DFT results

Within r2SCAN, a neutral Ge monovacancy (V_Ge) (4-fold site) in tetragonal La2HfRh4Ge3 (P-4m2, No. 115) (supercell size: 30 atoms) is found to have a density of states within about 0.4 eV of the Fermi energy of 0.518 states/eV per atom.
Within mBEEF, monoclinic Mg4Rh2IrAu (C2/m, No. 12) is found to have a density of states within about 0.4 eV of the Fermi energy of 0.352 states/eV per atom.
Within r2SCAN+SOC, Nb2AgAuIn2 (Amm2) is found to have a density of states within about 0.4 eV of the Fermi energy of 0.819 states/eV per atom.
Within r2SCAN, orthorhombic ordered Sn1.25Ge0.25Si1.5C (Fmm2, No. 42) is found to have a density of states within about 0.4 eV of the Fermi energy of 0.172 states/eV per atom and an E_mix (ref. Ge3Si3C2 and Sn3Si3C2, both Pmm2) of 32.08 meV atom⁻¹.
Within PBEsol, a neutral Fe-on-Zn antisite (next to 4 Ni and 8 Zn) in FeNiZn2 (P4mm) (32-atom cell) is found to have a density of states within about 0.4 eV of the Fermi energy of 0.630 states/eV per atom, an electron spin polarization in an energy window around E_F of -26.82 % and a max. atomic spin moment m_s of 2.378 μB.
Within r2SCAN, substitutional Hf on the Zr site (Hf_Zr) (12-fold site) in monoclinic Zr3Cu4Si4 (C2/m, No. 12) (1 of 9 replaced) is found to have a density of states within about 0.4 eV of the Fermi energy of 0.395 states/eV per atom.
Within r2SCAN+SOC, tetragonal Pt4AuCu (P4/mmm, No. 123) is found to have a density of states within about 0.4 eV of the Fermi energy of 0.941 states/eV per atom.
Within LDA, tetragonal MnAl3 (P42/mnm, No. 136) is found to have a density of states within about 0.4 eV of the Fermi energy of 0.531 states/eV per atom, an electron spin polarization in an energy window around E_F of 13.36 % and a max. atomic spin moment m_s of 0.659 μB.
Within rev-vdW-DF2, orthorhombic La5Pd2Ga (Fmmm, No. 69) (remark: doubtful: the average over energy may be far from the value at the Fermi level itself, and can even change the other way) is found to have a density of states within about 0.4 eV of the Fermi energy of 1.157 states/eV per atom.
Within HSE12, substitutional N on the O site (N_O) in cubic Sc3ZnO (Pm-3m, No. 221) (1 of 7 replaced) is found to have a density of states within about 0.4 eV of the Fermi energy of 0.316 states/eV per atom.
Hf substituting for Ti in TiW2 (Fd-3m) (1 in 8) was studied in LDA, where its density of states within about 0.4 eV of the Fermi energy equals 0.542 states/eV per atom.
Within HISS, substitutional Sr on the Ba site (Sr_Ba) in hexagonal BaZnGa (P63/mmc, No. 194) (1 of 8 replaced) is found to have a density of states within about 0.4 eV of the Fermi energy of 0.689 states/eV per atom.
Within LAK, orthorhombic BaPd2AsSb (Fmmm, No. 69) is found to have a density of states within about 0.4 eV of the Fermi energy of 0.387 states/eV per atom.
InGa3B2As6 (Pm) was studied in PBEsol, where its density of states within about 0.4 eV of the Fermi energy equals 0.050 states/eV per atom.
A neutral Ta monovacancy (v_Ta) (site 1 of 2) in rhombohedral HfTa2VC3 (R3m, No. 160) (supercell size: 28 atoms) was studied in PBEsol, where its density of states within about 0.4 eV of the Fermi energy equals 0.519 states/eV per atom.
Within TM, Pd8TeS (P-4) is found to have a density of states within about 0.4 eV of the Fermi energy of 0.530 states/eV per atom and an E_mix (ref. Pd4S and Pd4Te, both P-421c) of 1.986 meV atom⁻¹.
Neutral In on the Zn site (In_Zn) (site 3 of 3) in monoclinic Zn12In (C2/m, No. 12) (supercell size: 26 atoms) was studied in HSE06, where its density of states within about 0.4 eV of the Fermi energy equals 0.267 states/eV per atom.
L21 NbRu2Al was studied in LDA, where its density of states within about 0.4 eV of the Fermi energy equals 0.128 states/eV per atom.
orthorhombic ScPtGe (Pnma, No. 62) was studied in PBEsol, where its density of states within about 0.4 eV of the Fermi energy equals 0.423 states/eV per atom.
Hf4Zn5GaAl6 (Cm) (close pair) was studied in r2SCAN+SOC (remark: doubtful: the average over energy may be far from the value at the Fermi level itself, and can even change the other way), where its density of states within about 0.4 eV of the Fermi energy equals 0.259 states/eV per atom.
Cu4Sn3Bi (Pmm2) was studied in r2SCAN, where its density of states within about 0.4 eV of the Fermi energy equals 0.346 states/eV per atom.
HfZrGe2 (R-3m) was studied in r2SCAN, where its density of states within about 0.4 eV of the Fermi energy equals 0.236 states/eV per atom.
monoclinic VNbO4 (C2/m, No. 12) was studied in PBEsol+SOC, where its density of states within about 0.4 eV of the Fermi energy equals 0.486 states/eV per atom, its max. atomic spin moment m_s equals 1.749 μB and its maximum magnitude of the site-projected orbital moment equals 0.065 μB.
Within r2SCAN, trigonal La3FeAl3Si2 (P31m, No. 157) is found to have a density of states within about 0.4 eV of the Fermi energy of 0.516 states/eV per atom.